Computed values

the tetragonal LiNbNiO<sub>4</sub>(110) surface [P4<sub>1</sub>22] (slab: large) was studied in the study of adsorption in HSE06 (starting from r2SCAN's structures), where its adsorption energy of NH3 by HSE06 equals -0.96 eV. the brownmillerite-type dicalcium aluminate(010) surface was studied in the study of adsorption in HSE06 (starting from r2SCAN's structures), where its adsorption energy of NH3 by HSE06 equals -1.67 eV.